reaction H2* + Br* → HBr* + H* on Sc/Si-terminated ScSi(010) (axes c < a < b)
functional: optB88-vdW//rev-vdW-DF2
remark: the same calculation in rev-vdW-DF2 missed its lab check; probably too high; no saddle, and the path may rise further
activation energy along the proposed path, from separately adsorbed reactants: 2.16 eV